Calculated properties

compound & case & method & remark & ¹⁷O Fermi contact term [MHz] & ¹⁷O anisotropic hfi parameter (A∥ − a)/2 [MHz] \\
\hline
baddeleyite-type HfO$_2$ & Rh substitutional on Hf, charge +2, spin 3/2, about C1 symmetry, nucleus: O with 3 Hf at 2.05 to 2.12 Å, 5.18 Å from the atom with the most spin & r2SCAN on HSE06 geometries & a lower, rearranged state exists; in a test radical the isotropic part was over 25% off the all-electron value & -5.40 & -5.55 \\